DFT results

BLYP+D3(BJ) gives B2NP (P-6m2, hexagonal) (under 3 GPa) a hole effective mass (harmonic mean over directions) of 0.118 m0. DFT-PBEsol gives BaPbHf2O6 (P4/mmm, tetragonal) (biaxial ε∥ = +1.6%, (001) plane) a mean in-plane stress σ∥ (positive = tensile) of 5.790 GPa.